{"compound": "polar Pca2₁ HfO2 with cation-site fractions of 6.25% Ca and 6.25% W", "system": "stress-free, single Hf28Ca2W2O64 special quasirandom structure, collective polarization reversal through the Pbcm intermediate with oxygen crossing the cation planes", "method": "r2SCAN meta-GGA", "remark": "the same calculation in r2SCAN+rVV10 missed its lab check; real films switch at far lower fields", "Ec,int from the path's maximum slope, forward direction [MV/cm]": 19.0, "intrinsic switching field from the maximum slope of the energy path, backward [MV/cm]": 18.5}
{"compound": "wurtzite GaN doped with 33.3% Lu on the cation sites", "system": "(0001) thin film, in-plane biaxial strain +3%, one Ga32Lu16N48 quasirandom supercell, homogeneous ferroelectric switching along the path through the planar h-BN-like configuration", "method": "DFT-LDA", "remark": "the same calculation in r2SCAN+rVV10 missed its lab check; real films switch at far lower fields", "Ec,int from the path's maximum slope, forward direction [MV/cm]": 18.8, "intrinsic switching field from the maximum slope of the energy path, backward [MV/cm]": 18.7}
{"compound": "Pca2₁ ZrO2", "system": "(101) thin film, +3% biaxial misfit strain, collective polarization reversal passing through the tetragonal structure", "method": "r²SCAN+rVV10", "remark": "this method missed its lab check; the tetragonal structure is distorted; real films switch at far lower fields", "Ec,int from the path's maximum slope, forward direction [MV/cm]": 3.3, "intrinsic switching field from the maximum slope of the energy path, backward [MV/cm]": 3.2}
{"compound": "Ca-substituted polar orthorhombic Hf0.25Zr0.75O2 with Ca on 3.12% of cation sites and 1.56% of the O sites vacant to compensate it", "system": "zero external stress, single Zr24Hf7CaO63 SQS cell, concerted ferroelectric switching via tetragonal geometry", "method": "r2SCAN meta-GGA", "remark": "the same calculation in r2SCAN+rVV10 missed its lab check; real films switch at far lower fields", "Ec,int from the path's maximum slope, forward direction [MV/cm]": 9.1, "intrinsic switching field from the maximum slope of the energy path, backward [MV/cm]": 7.0}
{"compound": "Pca21-phase HfO2 doped with 3.12% Al and 3.12% Y (cation-site basis) and containing 1.56% compensating O vacancies (O-site basis)", "system": "stress-free, single Hf30AlYO63 special quasirandom structure, collective polarization reversal through the Pbcm intermediate with oxygen crossing the cation planes", "method": "r2SCAN meta-GGA", "remark": "the same calculation in r2SCAN+rVV10 missed its lab check; real films switch at far lower fields", "Ec,int from the path's maximum slope, forward direction [MV/cm]": 16.5, "intrinsic switching field from the maximum slope of the energy path, backward [MV/cm]": 16.1}
{"compound": "Ca-substituted polar orthorhombic Hf0.5Zr0.5O2 with Ca on 6.25% of cation sites and 3.12% of the O sites vacant to compensate it", "system": "(001)-oriented film at -2% epitaxial strain, biaxial, one Hf15Zr15Ca2O62 special quasirandom structure, uniform switching through the Pbcm phase, oxygen ions passing through the cation planes", "method": "DFT-LDA", "remark": "the same calculation in r2SCAN+rVV10 missed its lab check; real films switch at far lower fields", "Ec,int from the path's maximum slope, forward direction [MV/cm]": 21.4, "intrinsic switching field from the maximum slope of the energy path, backward [MV/cm]": 21.3}
{"compound": "polar orthorhombic (Pca21) ZrO2 with N on 1.56% of the anion sites and F on 1.56% of the anion sites", "system": "stress-free, Zr32O62NF cell, uniform polarization reversal through the tetragonal structure", "method": "DFT (PBEsol)", "remark": "the same calculation in r2SCAN+rVV10 missed its lab check; real films switch at far lower fields", "Ec,int from the path's maximum slope, forward direction [MV/cm]": 10.9, "intrinsic switching field from the maximum slope of the energy path, backward [MV/cm]": 10.3}
{"compound": "La,F-codoped polar orthorhombic Hf0.5Zr0.5O2 (Pca2₁) with La on 3.12% of cation sites and F on 1.56% of anion sites", "system": "zero external stress, single Zr16Hf15LaO63F SQS cell, concerted ferroelectric switching via tetragonal geometry", "method": "DFT-LDA", "remark": "the same calculation in r2SCAN+rVV10 missed its lab check; real films switch at far lower fields", "Ec,int from the path's maximum slope, forward direction [MV/cm]": 12.5, "intrinsic switching field from the maximum slope of the energy path, backward [MV/cm]": 13.3}
{"compound": "polar Pca2₁ HfO2 with cation-site fractions of 3.12% Y and 3.12% V", "system": "at zero stress, one Hf30YVO64 SQS realization, spatially uniform switching, roles of polar and spacer layers exchanged", "method": "r²SCAN+rVV10", "remark": "this method missed its lab check; another path to the same state is lower; real films switch at far lower fields", "Ec,int from the path's maximum slope, forward direction [MV/cm]": 14.1, "intrinsic switching field from the maximum slope of the energy path, backward [MV/cm]": 15.0}
{"compound": "polar orthorhombic (Pca21) HfO2 with Al on 6.25% of the cation sites and Ta on 6.25% of the cation sites", "system": "(001) film at -2% biaxial strain, one quasi-random Hf28Al2Ta2O64 cell, uniform polarization reversal with oxygen crossing the cation planes, through Pbcm", "method": "DFT-LDA", "remark": "the same calculation in r2SCAN+rVV10 missed its lab check; real films switch at far lower fields", "Ec,int from the path's maximum slope, forward direction [MV/cm]": 18.4, "intrinsic switching field from the maximum slope of the energy path, backward [MV/cm]": 14.7}
{"compound": "polar Pca2₁ ZrO2 with cation-site fractions of 6.25% Sc and 3.12% W", "system": "stress-free, single Zr29Sc2WO64 special quasirandom structure, collective polarization reversal through the Pbcm intermediate with oxygen crossing the cation planes", "method": "r²SCAN+rVV10", "remark": "this method missed its lab check; real films switch at far lower fields", "Ec,int from the path's maximum slope, forward direction [MV/cm]": 13.9, "intrinsic switching field from the maximum slope of the energy path, backward [MV/cm]": 14.0}
{"compound": "wurtzite Zn0.67Mg0.33O with Sc on 8.33% of the cation sites and compensating vacancies on 4.17% of the cation sites", "system": "stress-free, one quasi-random Zn26Mg16Sc4O48 cell, uniform polarization reversal through the layered hexagonal structure", "method": "DFT-LDA", "remark": "the same calculation in r2SCAN+rVV10 missed its lab check; real films switch at far lower fields", "Ec,int from the path's maximum slope, forward direction [MV/cm]": 3.4, "intrinsic switching field from the maximum slope of the energy path, backward [MV/cm]": 4.1}